DFT results

| crystal | space group | system | method | remark | effective mass of electrons [m₀] |
|---|---|---|---|---|---|
| Mg₃SeTe₂ | P3̄m1 | - | r²SCAN | - | 0.25 |
| Pb₂TiSnO₆ | I4mm | - | revPBE | - | 0.83 |
| GaAl₆P₇ | Cm | -2% biaxial strain in the (010) plane | r²SCAN | - | 0.33 |
| Ba2BiNbO6 | Amm2 | - | PBE | doubtful | 2.54 |
| Ge3Si7 | Cm | +1% biaxial strain in the (100) plane | PBE | - | 0.27 |
| ideal beta-cristobalite GeO₂ | - | - | PBEsol | - | 0.30 |
| Ba₃PbTa₂O₉ | P3̄m1 | - | r²SCAN | - | 1.48 |
| Al₂GeSiO₇ | Cm | - | PBE | - | 0.46 |
| PbZrO₂Se | P4/mmm | - | PBEsol | - | 0.13 |
| WMo₃O₁₂ | Pm | -1.5% biaxial strain in the (001) plane, other dimensions held | PBE | - | 0.72 |
| h-BN | P6₃/mmc | - | rev-vdW-DF2 | - | 0.53 |
| Ba₃AsPO₈ | R3m | +4.5% uniaxial strain along [0001], other dimensions held | PBEsol+D3 | - | 0.47 |